DFT results

When orthorhombic CrBaN2 (space group #64) is calculated with DFT (r2SCAN), the ρ × λ (worst axis) is 796 ×10⁻¹⁶ Ω m².
When orthorhombic Ir6CrW5 (space group #71) is calculated with DFT (r2SCAN), the ρ × λ (worst axis) is 19.1 ×10⁻¹⁶ Ω m².
We ran DFT (r2SCAN) on orthorhombic Al3NiNb12 (space group #47) and found that its ρ × λ (worst axis) is 18.4 ×10⁻¹⁶ Ω m² and its transport spin polarization is 0.0 %.
When monoclinic Nb8TaTi2 (space group #12) is calculated with DFT (r2SCAN), the ρ × λ (worst axis) is 8.91 ×10⁻¹⁶ Ω m².
We ran DFT (r2SCAN) on monoclinic GaZn3Ba2 (space group #8) and found that its ρ × λ (worst axis) is 57.2 ×10⁻¹⁶ Ω m².
When hexagonal Cu4Y3Ge2 (space group #189) is calculated with DFT (r2SCAN), the ρ × λ (worst axis) is 21.2 ×10⁻¹⁶ Ω m².
We ran DFT (r2SCAN) on Pd4AuIn (space group C2/m) and found that its ρ × λ (worst axis) is 11.3 ×10⁻¹⁶ Ω m².
When orthorhombic Cu4SrBa (space group #71) is calculated with DFT (r2SCAN), the ρ × λ (worst axis) is 25.8 ×10⁻¹⁶ Ω m².
When tetragonal Ga2Pd2Ce (space group #129) is calculated with DFT (r2SCAN), the ρ × λ (worst axis) is 35.7 ×10⁻¹⁶ Ω m².
We ran DFT (r2SCAN) on tetragonal Pt4NiBa2Sb3 (space group #115) and found that its ρ × λ (worst axis) is 85.7 ×10⁻¹⁶ Ω m².
We ran DFT (r2SCAN) on tetragonal Sn4Cu3IrSr2 (space group #115) and found that its ρ × λ (worst axis) is 69.1 ×10⁻¹⁶ Ω m².
When tetragonal Rh4TiLa2Sb3 (space group #115) is calculated with DFT (r2SCAN), the ρ × λ (worst axis) is 39.7 ×10⁻¹⁶ Ω m² and the transport spin polarization is 6 %.